Computed values

compound; space group; system; method; remark; result
Mn2Mo2Cr3Ru; No. 47; -; LDA; -; "electronic DOS in a window of about ±0.2 eV centered on the Fermi energy 1.074 states/eV per atom; near-EF spin polarization 27.28 %; highest spin magnetic moment among all atomic sites 2.514 μB"
SrNi2P2; No. 139; (110) in-plane biaxial strain of +1.2%; r2SCAN; -; "electronic DOS in a window of about ±0.2 eV centered on the Fermi energy 0.603 states/eV per atom; strain energy 1.531 meV per atom; half-trace of the in-plane stress tensor (compression negative) 1.287 GPa"
ZnScBi; P4/nmm; -; vdW-DF2; -; electronic DOS in a window of about ±0.2 eV centered on the Fermi energy 0.415 states/eV per atom
CaPt2AlSi; No. 129; -; AM05; -; electronic DOS in a window of about ±0.2 eV centered on the Fermi energy 0.565 states/eV per atom
LaFeSi2; No. 63; -; vdW-DF-C09; -; electronic DOS in a window of about ±0.2 eV centered on the Fermi energy 0.573 states/eV per atom
UWN4; No. 123; +1.5% biaxial (001) strain at constant perpendicular cell length; LDA+SOC; -; electronic DOS in a window of about ±0.2 eV centered on the Fermi energy 0.490 states/eV per atom
BaMgAu; No. 189; -; LDA; doubtful: the cells may differ in a second way, such as a distortion that only some of them made, so their differences needn't come from the stated change; electronic DOS in a window of about ±0.2 eV centered on the Fermi energy 0.770 states/eV per atom
TaIrCu4; No. 216; -; r2SCAN; -; "electronic DOS in a window of about ±0.2 eV centered on the Fermi energy 0.208 states/eV per atom; G_VRH 98.52 GPa; VRH-averaged elastic modulus E 259.2 GPa; single-crystal elastic constant C11 385.4 GPa; single-crystal elastic constant C12 158.8 GPa; single-crystal elastic constant C44 89.72 GPa"
Ti4C3O; R-3m; -; LDA; -; electronic DOS in a window of about ±0.2 eV centered on the Fermi energy 0.372 states/eV per atom
ordered SnS1.5Te0.5; No. 156; -; rev-vdW-DF2; -; electronic DOS in a window of about ±0.2 eV centered on the Fermi energy 0.261 states/eV per atom
YGa3; No. 221; -; r2SCAN; doubtful; "electronic DOS in a window of about ±0.2 eV centered on the Fermi energy 0.413 states/eV per atom; Fermi-surface average of vF 6.973 10⁵ m/s"
LaPtIn4Ga2; P4/mmm; +1.5% biaxial strain in the (001) plane; PBEsol; -; "electronic DOS in a window of about ±0.2 eV centered on the Fermi energy 0.323 states/eV per atom; strain energy 3.405 meV per atom; half-trace of the in-plane stress tensor (compression negative) 1.590 GPa"
Zr2TiCN2; No. 156; [0001], [1-100] shear strain component = +3.6%; HSE06; -; electronic DOS in a window of about ±0.2 eV centered on the Fermi energy 0.243 states/eV per atom
TaMn2Ga; No. 123; -; r2SCAN; doubtful: the run may have ended in a false, metastable or unconverged electronic or spin state; "electronic DOS in a window of about ±0.2 eV centered on the Fermi energy 0.673 states/eV per atom; Fermi-surface average of vF 2.877 10⁵ m/s; near-EF spin polarization -17.97 %; highest spin magnetic moment among all atomic sites 2.195 μB"
CrRuPd6; No. 123; -; MS-B86bl; -; "electronic DOS in a window of about ±0.2 eV centered on the Fermi energy 1.401 states/eV per atom; near-EF spin polarization 4.56 %; highest spin magnetic moment among all atomic sites 3.309 μB"
AuInSn; No. 99; pressurized to 4 GPa; PBEsol; doubtful: the k-mesh, or the interpolation on it, may be too coarse; electronic DOS in a window of about ±0.2 eV centered on the Fermi energy 0.452 states/eV per atom
HfTiN; No. 129; at the lattice parameters of HfCrN; PBEsol; -; "electronic DOS in a window of about ±0.2 eV centered on the Fermi energy 0.723 states/eV per atom; single-crystal elastic constant C11 478.8 GPa; single-crystal elastic constant C12 344.9 GPa; single-crystal elastic constant C13 171.1 GPa; single-crystal elastic constant C44 140.9 GPa"
BaCu2O3; No. 65; -; r2SCAN; -; electronic DOS in a window of about ±0.2 eV centered on the Fermi energy 0.294 states/eV per atom
Ti5Ni3; No. 123; -; r2SCAN; -; electronic DOS in a window of about ±0.2 eV centered on the Fermi energy 0.972 states/eV per atom
SrMgAg5; I-4m2; -; r2SCAN+SOC; -; electronic DOS in a window of about ±0.2 eV centered on the Fermi energy 0.370 states/eV per atom
TiOCl; -; sheet; BLYP; -; electronic DOS in a window of about ±0.2 eV centered on the Fermi energy 0.567 states/eV per atom
MnNi3S4; No. 215; -; r2SCAN; -; "electronic DOS in a window of about ±0.2 eV centered on the Fermi energy 0.505 states/eV per atom; G_VRH 35.75 GPa; VRH-averaged elastic modulus E 92.62 GPa; single-crystal elastic constant C11 147.2 GPa; single-crystal elastic constant C12 39.57 GPa; single-crystal elastic constant C44 27.04 GPa"
Au5Zn3; P4/mmm; -; optPBE-vdW; -; electronic DOS in a window of about ±0.2 eV centered on the Fermi energy 0.250 states/eV per atom
Ru8Si; No. 139; uniaxially strained by -2.4% along [110]; HSE06; -; "electronic DOS in a window of about ±0.2 eV centered on the Fermi energy 0.623 states/eV per atom; strain energy 9.044 meV per atom; longitudinal stress in uniaxial tension (+) or compression (−) -9.032 GPa"